DFT results

Ba9In3O2 [P-3m1] by r2SCAN meta-GGA -> average QTAIM charge of Ba 1.05 e, average QTAIM charge of In -2.05 e, average QTAIM charge of O -1.48 e